| compound | space group | case | method | remark | result |
|---|---|---|---|---|---|
| In1 Na1 O2 | No. 166 | - | DFT-PBEsol | - | average volume per atom 15.3 Å³/atom |
| ordered Sn0.5Ge0.5O | - | 2D sheet | MACE-MPA-0 (machine-learned potential) | doubtful: it includes the strain energy of another functional's geometry | formation energy per atom -1.26 eV atom⁻¹ |
| ordered Mg0.5Zn0.5Au3 | No. 123 | - | PET-OMAD-S (machine-learned potential) | - | B0 139 GPa |
| Cu1 W3 | No. 10 | - | EAM (force field) | - | average volume per atom 15.4 Å³/atom |